Computed values

Task: estimate the PBEsol result for the band of the bend of NH bonded to Hf and N (mixed with the Hf-N stretch of NH bonded to Hf and N; the lower in wavenumber of 2 such; one mode per cell) at the reacting site after the step O-HfCl3* + N2H4 → O-HfCl2(NHNH2)* + HCl (earlier: HfCl4 binds at O-H and loses Cl as HCl) on α-cristobalite SiO2(101) with 4.9 single silanols per nm² (1.6 nm² cell) (remark: not checked against measurements; another conformer than in r2SCAN+rVV10; the product may have lower forms; less sure, as it couples to atoms that were held; rough, from few k-points).
Answer: in-plane infrared intensity Ix + Iy per cell 180 km/mol